First-principles data

| Formula | Space group | System | Theory | Result |
|---|---|---|---|---|
| BiCuOSe | No. 129 | (201) face | r²SCAN | surface energy 0.49 J/m2 |
| KTlF2 | P4/nmm | - | HSE06 with spin-orbit coupling where it matters, averaged at 300 K, over all directions | average hole effective mass (HSE06) 0.74 m₀ |
| Er2HfSeS4 | No. 62 | temperature: 300 | r²SCAN | r2SCAN Boltzmann-transport lattice thermal conductivity κ_l along the best-conducting direction at 300 K 3.53 W/(m·K); r2SCAN-BTE orientationally averaged lattice thermal conductivity at 300 K in the isotopically pure limit 3.16 W/(m·K); 4ph scattering rate Γ_4ph normalised by the total rate for heat-carrying modes at 300 K (BTE with r2SCAN force constants) 3.3 %; phonon mean free path at 50% cumulative lattice thermal conductivity at 300 K (BTE, r2SCAN) 39.4 nm; κ_L along a at 300 K (BTE, r2SCAN) 2.37 W/(m·K); lattice contribution to the thermal conductivity along b at 300 K (Boltzmann transport, r2SCAN meta-GGA) 3.48 W/(m·K) |
| Ga8Te7Se5 | No. 6 | (111) face | r2SCAN+rVV10 | surface energy 0.49 J/m2 |
| Pt5Hf4SnS20 | No. 10 | - | r2SCAN+rVV10 | magnetization M 0.00 Bohr magnetons per atom |
| ZnAl2SiN4 | No. 121 | - | r²SCAN | mass density 4.09 g/cm3; decomposition energy (negative if stable) 14 meV/atom; E_coh 5.35 eV atom⁻¹ |
| L12 Ni3Ge | Pm-3m | (111) surface | r²SCAN | surface energy 1.81 J/m2 |
| MgAgAl | No. 63 | (101) face | r²SCAN | WF 4.19 eV |
| AlGeO3 | P-31m | carriers: both | HSE06 with spin-orbit coupling where it matters, at 300 K | electron density-of-states effective mass (HSE06) 0.43 m₀; valence-band DOS effective mass m_d* from HSE06 0.90 m₀ |
| Mg3Te2I2 | Pmn21 | - | r2SCAN+rVV10 | magnetization M 0.00 Bohr magnetons per atom |
| KNa2CaFe2(PO4)3 | No. 15 | - | r2SCAN+U | wavenumber of the softest optical phonon 58 cm-1 |
| Li2Pt3Ga | No. 164 | - | r²SCAN | shear modulus μ 73.1 GPa; E-modulus 189 GPa |
| MgTe3 | No. 11 | - | HSEsol | ΔH_f -0.41 eV atom⁻¹ |
| Cu3ZnGa3 | R3m | - | r²SCAN | mass density 7.83 g/cm3; decomposition energy (negative if stable) 55 meV/atom; E_coh 3.16 eV atom⁻¹; N(E_F) 0.25 per eV per atom |
| PbTiO3 | P63mc | - | r2SCANh | calculated VBM–CBM gap 3.30 eV |
| Mn3RhPd2 | No. 12 | - | r²SCAN | shear modulus μ 66 GPa; E-modulus 171 GPa |
| Cs2Rb2Se | No. 166 | - | r²SCAN | mass density 2.56 g/cm3; E_coh 1.79 eV atom⁻¹; N(E_F) 0.408 per eV per atom |
| HfB2O5 | No. 14 | temperature: 300 | Boltzmann equation in r2SCAN | isotropic average of the lattice thermal conductivity tensor at 300 K (Boltzmann transport, r2SCAN meta-GGA) 13.19 W/(m·K); minimum principal component of κ_ph(300 K) from the BTE at the r²SCAN level 11.86 W/(m·K); r2SCAN Boltzmann-transport lattice thermal conductivity anisotropy (highest/lowest direction) at 300 K 1.34; r2SCAN Boltzmann-equation mean phonon linewidth relative to frequency at 300 K 0.87 %; r2SCAN BTE coherent share of κ_lat at 300 K 3.52 % |
| SrPtH3 | No. 15 | - | r2SCAN+rVV10 | magnetization M 0.00 Bohr magnetons per atom |
| Hg5CdS6 | No. 5 | wavelength: 193 | HSE06 with independent particles, at long wavelengths | static refractive index (HSE06, independent-particle approximation) 2.41; Δn(ω→0) (IPA on HSE06 bands) 0.223 |
| ScGaO3 | P63cm | - | r²SCAN | mean atomic volume 10.9 A^3/atom |
| AlSnPO6 | P312 | - | HSEsol | mean atomic volume 9.0 A^3/atom |
| Pb4Bi3 | No. 148 | (3-2-12) face | r2SCAN+rVV10 | surface energy 0.48 J/m2 |
| Li3NiIr5Zn | No. 8 | - | GGA-PBEsol | B_0 182 GPa |